Simulation summary

[PBE] WTiO4 (Cmmm), +2% biaxial strain in the (010) plane, other dimensions held: mean distance to the nearest neighbour = 2.019 Å, shortest distance from O to its first shell of neighbours = 2.003 Å, longest distance from O to its first shell of neighbours = 2.040 Å
[PBE] Pd2NiSi6 (P-3m1), on the lattice of Co2NiSi6: mean distance to the nearest neighbour = 2.290 Å, mean distance from the Pd site to its 8 nearest neighbours = 2.364 Å
[PBE] Ga8PAs7 (Cm, monoclinic), +1.8% shear, axes [001] and [010]: mean distance to the nearest neighbour = 2.457 Å, shortest distance from As to its first shell of neighbours = 2.471 Å, longest distance from As to its first shell of neighbours = 2.498 Å
[PBE+D3(BJ)] rhombohedral MoS2, (0001) plane strained biaxially by +1%, remaining dimensions unchanged: mean distance to the nearest neighbour = 2.406 Å, shortest distance from S to its first shell of neighbours = 2.406 Å, longest distance from S to its first shell of neighbours = 2.407 Å
[LDA] RuNi (P4/mmm, tetragonal), fixed NiCu cell: mean distance to the nearest neighbour = 2.439 Å, mean distance from the Ru site to its 12 nearest neighbours = 2.453 Å
[PBEsol] CdZr2 (I4/mmm, tetragonal), fixed Zr2Ag cell: mean distance to the nearest neighbour = 3.006 Å, mean distance from the Cd site to its 12 nearest neighbours = 3.072 Å
[PBE+D3(BJ)] Fe3SeTe2 (P4mm, tetragonal), under uniaxial strain of +3% in the [100] direction, other dimensions fixed: mean distance to the nearest neighbour = 2.479 Å, shortest distance from Te to its first shell of neighbours = 2.560 Å, longest distance from Te to its first shell of neighbours = 2.583 Å
[PBE] GaSe, two-dimensional structure, uniaxial ΔL/L0 = -3% along the in-plane direction orthogonal to a shortest lattice vector: mean distance to the nearest neighbour = 2.467 Å, height between the outermost atoms = 4.847 Å, shortest distance from Se to its first shell of neighbours = 2.468 Å, longest distance from Se to its first shell of neighbours = 2.490 Å, transverse strain in the plane = 0.794 %
[PBEsol] PdTiSi2 (P21/m, monoclinic), +2.4% shear, axes [001] and [010]: mean distance to the nearest neighbour = 2.418 Å, shortest distance from Ti to its first shell of neighbours = 2.554 Å, longest distance from Ti to its first shell of neighbours = 2.736 Å
[PBE] Pb3GeSn2 (Imm2, orthorhombic), +1.5% shear, axes [100] and [010]: mean distance to the nearest neighbour = 2.870 Å, shortest distance from Ge to its first shell of neighbours = 2.768 Å, longest distance from Ge to its first shell of neighbours = 2.837 Å
[PBEsol] Nb2SnSe6, two-dimensional structure, fixed SnNb2S6 cell: mean distance to the nearest neighbour = 2.593 Å, height between the outermost atoms = 4.187 Å, mean distance from the Se site to its first shell of neighbours = 2.829 Å
[PBEsol] ZnO (F-43m, cubic), +1.8% shear, axes [001] and [110]: mean distance to the nearest neighbour = 1.970 Å, shortest distance from Zn to its first shell of neighbours = 1.970 Å, longest distance from Zn to its first shell of neighbours = 1.971 Å